DFT results

We ran GGA-PBEsol on the (001) surface plane of CaLiAs (space group Pnma, no. 62) (thickness t = 3.9 Å) and found that its IP is 2.73 eV. We ran r²SCAN+SOC on the (10-10) surface plane of Y3As2Bi (space group P-3m1, no. 164) (thickness t = 7.2 Å) and found that its IP is 4.00 eV. When the (11-20) surface plane of Ga4NP2Sb (space group P3m1, no. 156) (thickness t = 9.5 Å) is calculated with r²SCAN, the IP is 4.81 eV. When the (010) surface plane of ordered In0.2Al0.8P0.4As0.6 (space group Cm, no. 8) (thickness t = 4.0 Å) is calculated with HSE, the IP is 6.16 eV. We ran vdW-DF3-opt1 on the (110) surface plane of ordered AgTe0.5S0.5 (space group Cmc2_1, no. 36) (thickness t = 4.1 Å) and found that its IP is 5.55 eV. When the (100) surface plane of In3N2P (space group Imm2, no. 44) (thickness t = 3.7 Å) is calculated with HSE, the IP is 5.87 eV. We ran LDA on the (010) surface plane of SnIn2TeO8 (space group Cmmm, no. 65) (thickness t = 10.5 Å) and found that its IP is 7.58 eV. We ran GGA-PBEsol on the (11-20) surface plane of Al2InPSb2 (space group P3m1, no. 156) (thickness t = 6.4 Å) and found that its IP is 5.03 eV. When the (001) surface of CdTe (space group Pnma) (15.3 Å film) is calculated with sX-LDA, the IP is 5.81 eV. Measurements on CdTe (phase not stated) find an ionisation energy of 5.78 eV (p-type, quoted as hole affinity). We ran HISS on the (11-20) surface plane of In5NP4 (space group R3m, no. 160) (thickness t = 6.1 Å) and found that its IP is 5.97 eV. We ran MS1 on a nanosheet of TiCl2 (space group Fmm2, no. 42) (1-layer) and found that its IP is 4.19 eV. We ran HISS on the (001) surface plane of CsTeSe3 (space group P2_1/c, no. 14) (thickness t = 13.1 Å) and found that its IP is 4.42 eV. When the (010) surface plane of KCl2 (space group C2/m, no. 12) (thickness t = 8.6 Å) is calculated with LDA, the IP is 6.17 eV. We ran HSE12s on the (010) surface plane of HgRbF2Br (space group P2_1/m, no. 11) (thickness t = 4.8 Å) and found that its IP is 7.26 eV. When the (10-11) surface plane of Ag2CaLi2As2 (space group R-3m, no. 166) (thickness t = 11.2 Å) is calculated with HISS, the IP is 3.85 eV. We ran GGA-PBEsol on a (010)-cut slab of ZrCaO3 (thickness t ≈ 10 Å (ordered-cell indices), Mg substitution at the outermost Ca sites) and found that its IP is 5.17 eV.